crystal  symmetry  method  remark  energy of formation [eV/atom]
SnSi5C3Ge3  P3m1  PBE  doubtful: it includes the strain energy of another functional's geometry  0.17
TaTiC2  P-6m2  PBE  doubtful: it includes the strain energy of another functional's geometry  -0.62
NiCoFe6  P4/mmm  MACE-MPA-0 (machine-learned potential)  -  0.00
RbH8InN4  P4/n  PBEsol  -  -0.35